Task: estimate the LDA result for a freestanding sheet of BiSbSe3.
Answer: minimum optical phonon frequency ω_min at the Γ point (imaginary modes negative) 49.06 cm^-1

Task: estimate the PET-OMat-S (machine-learned potential) result for HgMn3S2Te2 (space group No. 156).
Answer: minimum optical phonon frequency ω_min at the Γ point (imaginary modes negative) 20.71 cm^-1

Task: estimate the PET-OMAD-S (machine-learned potential) result for intermetallic Ag3Hg3Sn2 (space group No. 25).
Answer: minimum optical phonon frequency ω_min at the Γ point (imaginary modes negative) 20.35 cm^-1

Task: estimate the PET-OMat-S (machine-learned potential) result for Ru3Nb3CN5 (space group No. 99).
Answer: minimum optical phonon frequency ω_min at the Γ point (imaginary modes negative) -206.9 cm^-1

Task: estimate the vdW-DF-C09 result for InBN2 (space group P-6m2) (remark: doubtful: it relaxed to a cell whose proportions differ from the given one's by over 8%).
Answer: minimum optical phonon frequency ω_min at the Γ point (imaginary modes negative) -644.9 cm^-1

Q: What does PET-OMat-S (machine-learned potential) give for ordered InP0.5As0.5 (space group No. 115) (uniaxial ε_[001] = +2.25%, ε⊥ = 0)?
A: The minimum optical phonon frequency ω_min at the Γ point (imaginary modes negative) is 61.52 cm^-1.

Task: estimate the PBEsol result for ordered Mg0.5Zn0.5O (space group No. 160) (+2.4% biaxial strain in (0001), no Poisson relaxation).
Answer: minimum optical phonon frequency ω_min at the Γ point (imaginary modes negative) 76.12 cm^-1, direction-averaged optical dielectric constant 4.016 and zero-frequency electronic refractive index (directional average) 2.004

Task: estimate the rVV10 result for ordered Sn0.125Ge0.875Se (space group No. 8).
Answer: minimum optical phonon frequency ω_min at the Γ point (imaginary modes negative) 23.68 cm^-1

Q: What does PBEsol give for intermetallic Ni2AgSn (space group No. 225)?
A: The minimum optical phonon frequency ω_min at the Γ point (imaginary modes negative) is 148.7 cm^-1.

Task: estimate the CHGNet 0.3.0 (machine-learned potential) result for NiAs-type PtSn (space group No. 194) (remark: doubtful: it relaxed to a cell whose proportions differ from the given one's by over 8%).
Answer: minimum optical phonon frequency ω_min at the Γ point (imaginary modes negative) 65.26 cm^-1

Task: estimate the PBEsol result for intermetallic Pt2Al3 (space group No. 164).
Answer: minimum optical phonon frequency ω_min at the Γ point (imaginary modes negative) 110.5 cm^-1

Q: What does RPBE give for intermetallic YPtBi (space group No. 216)?
A: The minimum optical phonon frequency ω_min at the Γ point (imaginary modes negative) is 104.2 cm^-1.

Q: What does r2SCAN give for LaYAl2O6 (lanthanum yttrium aluminum oxide) (space group No. 155) (uniaxial ε_[11-20] = +3.6%, ε⊥ = 0) (remark: doubtful: the cells may differ in a second way, such as a distortion that only some of them made, so their differences needn't come from the stated change)?
A: The minimum optical phonon frequency ω_min at the Γ point (imaginary modes negative) is -79.91 cm^-1 and the direction-averaged optical dielectric constant is 4.144.

Q: What does PBE give for Al4P2AsSb (space group Pmm2)?
A: The minimum optical phonon frequency ω_min at the Γ point (imaginary modes negative) is 71.34 cm^-1.

Task: estimate the PBE result for LaPdBiSb (lanthanum palladium bismuth antimonide) (space group No. 129) (keeping the LaAgBiSb lattice).
Answer: minimum optical phonon frequency ω_min at the Γ point (imaginary modes negative) 34.20 cm^-1

Q: What does PET-OMat-S (machine-learned potential) give for Ga5InP6 (space group P3m1)?
A: The minimum optical phonon frequency ω_min at the Γ point (imaginary modes negative) is 43.04 cm^-1.

Task: estimate the LDA result for WTe2 (tungsten telluride) (space group No. 160).
Answer: minimum optical phonon frequency ω_min at the Γ point (imaginary modes negative) 124.0 cm^-1

Q: What does PBE give for ordered In0.5Ga0.5P0.5Sb0.5 (space group No. 25) (+2.4% biaxial strain in (100), no Poisson relaxation)?
A: The minimum optical phonon frequency ω_min at the Γ point (imaginary modes negative) is 59.53 cm^-1.

Q: What does PBE give for LaYS3 (lanthanum yttrium sulfide) (space group No. 156) (under uniaxial strain of +1% in the [11-20] direction)?
A: The minimum optical phonon frequency ω_min at the Γ point (imaginary modes negative) is 77.58 cm^-1.

Q: What does PBE give for Sr2TlAsI2 (space group No. 187) (+2.25% biaxial strain in (0001), no Poisson relaxation)?
A: The minimum optical phonon frequency ω_min at the Γ point (imaginary modes negative) is 27.82 cm^-1.

Q: What does PBEsol give for CdZnSSe (space group R3m) (-0.5% biaxial strain in the (0001) plane)?
A: The minimum optical phonon frequency ω_min at the Γ point (imaginary modes negative) is 45.03 cm^-1.

Task: estimate the SevenNet-0 (machine-learned potential) result for Pb2TiRuO6 (lead titanium ruthenium oxide) (space group No. 25).
Answer: minimum optical phonon frequency ω_min at the Γ point (imaginary modes negative) 14.12 cm^-1

Q: What does Stillinger-Weber (force field) give for GaN (gallium nitride) (under uniaxial strain of -1% in the [1-100] direction)?
A: The minimum optical phonon frequency ω_min at the Γ point (imaginary modes negative) is 171.5 cm^-1.

Task: estimate the PBEsol result for RuGe2 (ruthenium germanide) (space group No. 225) (keeping the RuCu2 lattice).
Answer: minimum optical phonon frequency ω_min at the Γ point (imaginary modes negative) 199.5 cm^-1